Calculated properties

Q: What does DFT (r2SCAN) give for Mn5Co6Ge in Immm?
A: The DOS(EF) is 0.53 per eV per atom.

Q: What does DFT (r2SCAN) give for Pt6AuZn in P4/mmm?
A: The DOS(EF) is 0.83 per eV per atom.

Q: What does DFT (r2SCAN) give for Y5Pt2 in C2/c?
A: The DOS(EF) is 1.08 per eV per atom.

Q: What does DFT (r2SCAN) give for Fe3InSnS2 in R-3m?
A: The DOS(EF) is 0.34 per eV per atom.